DFT results

- Hf5C4N (space group I4/m), (100) surface plane, 10.9 Å thick layer: PBEsol work function φ 3.57 eV
- Pd2Ag7 intermetallic (space group P-31m), (0001) surface plane, 13.9 Å thick layer: r2SCAN work function φ 4.35 eV
- Ti4Mo intermetallic (space group P21/m), (010) surface plane, 6.5 Å thick layer: rev-vdW-DF2 work function φ 4.32 eV
- TiNb, (110) film, about 10 Å thick, with Ta for the outermost Nb: r2SCAN work function φ 4.91 eV
- WNi3Zn2 (space group P4/mmm), (110) surface, 11.3 Å film: PBEsol work function φ 4.65 eV
- ScTi2Ga4 intermetallic (space group I4/mmm), (101) surface plane, 12.5 Å thick layer: HSE06 work function φ 4.52 eV
- ZrPtGe (space group P63mc), (11-20) surface, 6.4 Å film: PBEsol work function φ 4.49 eV
- La6C2N (space group C2/m), (010) surface plane, 3.6 Å thick layer: MVS work function φ 2.40 eV
- YAu intermetallic (space group Cmcm), (100) surface plane, 9.2 Å thick layer: PBEsol work function φ 3.29 eV
- Nb7Mn6 intermetallic (space group R-3m), (10-11) surface plane, 4.2 Å thick layer: PBEsol work function φ 4.02 eV
- Pd8Au intermetallic (space group I4/mmm), (100) surface plane, 8.3 Å thick layer: WC work function φ 4.67 eV
- ZrNbTe4 (zirconium niobium telluride) (space group C2/m), isolated sheet, 1L: r²SCAN+D3(BJ) work function φ 4.73 eV
- YNiSiN, (100) film, about 7 Å thick (on the ordered crystal's own axes), with Co for the outermost Ni: PBEsol work function φ 3.77 eV
- V2GeO6 (space group C2/m), (100) surface plane, 20.6 Å thick layer: PBEsol work function φ 5.83 eV
- MoCu5 intermetallic (space group P4/mmm), (110) surface plane, 7.2 Å thick layer: HSE06 work function φ 4.24 eV
- V3Cr2Ru intermetallic (space group P4/mmm), (101) surface plane, 11.0 Å thick layer: PBEsol work function φ 3.96 eV